Computed values

With RPBE on r2SCAN geometries, we obtain for Fe on Ti's site in TiSi2 [Fddd] a magnetic moment of Fe of 0.0 μB.